At the BKS (force field) level, high quartz (SiO$_{2}$) (remark: doubtful) shows a ΔE (vs. Ama2 phase) of -71.81 meV atom⁻¹.